First-principles data

Formula; Case; Functional; Remark; Energy difference between the valence band edge and the Fermi level (Ev − EF) [eV]; EC − EF [eV]
diamond-structure Si (Fd-3m) in which Al replaces 1.56% of the atoms (N_Al = 7.7×10²⁰ cm⁻³); periodic array of neutral dopants, at the undoped r2SCAN lattice, no spin-orbit coupling; LAK on r2SCAN geometries; not checked against measurements; 0.234; 1.295
SiGe (F-43m) with Tl on 3.12% of the Si sites (7.3×10²⁰ cm⁻³); ordered alloy, periodic array of neutral dopants, at the undoped r2SCAN lattice, no spin-orbit coupling; LAK on r2SCAN geometries; not checked against measurements; 0.248; 1.164